DFT results

## zinc-blende SiGe (space group No. 216), silicon–germanium divacancy, an ordered alloy, charge +1, spin 1/2, about Cs symmetry, nucleus: Ge with 3 Si at 2.38 to 2.40 Å, 6.11 Å from the atom with the most spin
PBEsol on HSE06 geometries results
remark: the isotropic part lacks core polarization
isotropic hyperfine coupling A_iso of the ⁷³Ge nucleus: -56.3 MHz
anisotropic ⁷³Ge hyperfine coupling constant b (A∥ = a + 2b): -9.17 MHz

## amorphous InGaZnO₄ with a low mass density of 5.24 g cm⁻³, O atom (bonded to 2 In and 2 Zn; 3.84 Å from the defect) at interstitial H (charge +1; as a hydroxyl; nearest metals In at 2.6 Å, In at 2.6 Å, In at 2.9 Å, Ga at 3.1 Å and In at 3.1 Å)
r2SCAN results
remark: not checked against measurements; a learned potential made the glass; without the cell's charged background, about 0.2 eV higher per unit of positive charge; with the core hole its sign may differ
O 1s BE shift (initial state only) vs. mean O BE of the defect-free film: -0.25 eV
O 1s binding energy shift in the initial-state approximation, relative to the same atom without the defect: -0.01 eV